Computed values

wurtzite AlN [P63mc], Ca on Al's site next to a vacancy of N, charge -1, spin 1/2, about C1 symmetry, nucleus: N with 4 Al at 1.91 to 1.92 Å and 1 Ca at 2.95 Å, 1.92 Å from the atom with the most spin
functional: r2SCAN on HSE06 geometries
remark: in a test radical the isotropic part was over 25% off the all-electron value
isotropic ¹⁴N hyperfine coupling a: 26.2 MHz
axial ¹⁴N hyperfine coupling b (A∥ = a + 2b): 2.13 MHz